Computed values

1. trigonal Ti10BSb6 (space group No. 162): DFT-r2SCAN colour CIELAB (L*) 76, colour CIELAB (a*) -2, colour CIELAB (b*) 6, colour CIELAB (C*) 6
2. hexagonal CsC6 (space group No. 194): DFT-r2SCAN wavelength (dip in reflectance) 450 nm, reflectance (dip in reflectance) 5 %
3. monoclinic TlCaFeBr5 (space group No. 15): r²SCAN+U+rVV10 mean spins with what they induce (Fe) 4 μB
4. rhombohedral KZn2UCl8 (space group No. 148): DFT-HSE06 sizes of the largest moments within atomic spheres (U) 2.73 μB
5. monoclinic Rb4AmF10 (space group No. 12): r²SCAN shifted to the HSE06 gap refractive index at long wavelengths 1.55, electronic permittivity 2.42, refractive index at 589 nm 1.60, birefringence at long wavelengths 0.078, birefringence at 589 nm 0.095, onset of direct absorption at 1 per μm 3.31 eV
6. MgPt6Zn5 (space group Immm): DFT-r2SCAN interband ε2 (3 eV) 10, interband ε2 (5 eV) 6.4
7. AuCdSb (space group F-43m), 197Au Mössbauer spectrum: DFT-r2SCAN quadrupole splitting (Au) 0.00 mm/s
8. orthorhombic Zr2ZnAl (space group No. 65): DFT-r2SCAN plasma frequency 4.01 eV, rms Fermi velocity 4.02 ×10⁵ m/s, resistivity times mean free path 13.4 ×10⁻¹⁶ Ω m², lowest plasma frequency 2.92 eV, highest plasma frequency 4.68 eV, resistivity times mean free path along best axis 10.0 ×10⁻¹⁶ Ω m²
9. cubic Ca3Fe2Si3O12 (space group No. 230): r²SCAN+U mean Bader charge (Ca) 1.61 e, mean Bader charge (Fe) 2.00 e, mean Bader charge (Si) 3.30 e, mean Bader charge (O) -1.56 e
10. monoclinic Ba4Fe2WMoO12 (space group No. 5): r²SCAN+U largest spin moment within a sphere 3.48 μB, best other order less best altermagnet -7.8 meV per magnetic atom
11. VMo3Cr4 (space group Pmmm): DFT-r2SCAN reflectance (450 nm) 59 %, reflectance (550 nm) 60 %, reflectance (633 nm) 60 %, reflectance (650 nm) 60 %
12. AlB2-type CrB2: DFT-r2SCAN unscreened plasma energy of free electrons 4.21 eV, lowest plasmon 11.18 eV, sunlight absorbed by an opaque piece 45 %, daylight through a 10 nm film 24 %, mean interband ε2 from 800 to 2500 nm 28
13. tetragonal HfPd6Sb (space group No. 123): DFT-r2SCAN colour CIELAB (L*) 79, colour CIELAB (a*) 0.00, colour CIELAB (b*) -3, colour CIELAB (C*) 3
14. orthorhombic RaGd2CoO5 (space group No. 71): r²SCAN+U energy above hull 0.0 meV/atom, density 8.63 g/cm³, formation energy with spin-orbit coupling -3.032 eV/atom
15. triclinic CaPa(PO4)2 (space group No. 2): DFT-HSE06 calculated band gap 3.11 eV
16. orthorhombic Y2FeO5 (space group No. 62): r²SCAN+U mean Bader basin volume (Y) 12.4 Å³, mean Bader basin volume (Fe) 8.1 Å³, mean Bader basin volume (O) 14.5 Å³
17. rhombohedral BaPtZn2 (space group No. 160): DFT-r2SCAN states at the Fermi level 0.56 per eV per atom
18. orthorhombic Mg5Ni6In (space group No. 65): DFT-r2SCAN resistivity times mean free path along worst axis 13.3 ×10⁻¹⁶ Ω m², spin polarisation of current 49 %
19. rhombohedral SrNi2V2O8 (space group No. 148): r²SCAN+U net magnetic moment 0.00 μB/atom
20. orthorhombic Sc6NiZn5 (space group No. 65): DFT-r2SCAN nearest neighbours (Sc–Ni) 2.78 Å, nearest neighbours (Sc–Zn) 2.82 Å
21. KNp2Cl8 (space group P-1): r²SCAN+rVV10 nearest neighbours (Np–Cl) 2.73 Å, nearest neighbours (K–Cl) 3.18 Å
22. Zr2Cu3Zn4 (space group Fmmm): DFT-r2SCAN colour CIELAB (L*) 83, colour CIELAB (a*) 1, colour CIELAB (b*) 3, colour CIELAB (C*) 3
23. tetragonal ScMgHfFe (space group No. 99): DFT-r2SCAN states at Fermi level with spin-orbit coupling 0.46 per eV per atom, cohesive energy with spin-orbit coupling 4.12 eV/atom
24. trigonal Ca2GeBr6 (space group No. 162): r²SCAN+rVV10 shifted to the HSE06 gap refractive index at 589 nm (across c) 2.09, refractive index at 589 nm (along c) 2.02